Calculated properties

## SnPt$_{6}$Ta (P4/mmm, no. 123)
DFT-PBEsol results
lowest optical phonon at the zone centre (negative if imaginary): 59.07 cm⁻¹

## Zr3Ti3GaBi2 (P-62m), +2.4% biaxial strain in the (0001) plane, other dimensions held
DFT (r2SCAN) results
density of states within about 0.2 eV of the Fermi level: 0.309 states/eV per atom
energy relative to the unstrained cell: 17.93 meV/atom
mean in-plane stress, positive in tension: 5.696 GPa